According to r2SCAN, Sr4RhGa3 (Pmm2) has a single-crystal elastic constant C11 of 82.5 GPa, a single-crystal elastic constant C12 of 18.8 GPa, a single-crystal elastic constant C13 of 20.1 GPa, a single-crystal elastic constant C22 of 54.8 GPa, a single-crystal elastic constant C23 of 28.0 GPa and a single-crystal elastic constant C33 of 43.8 GPa.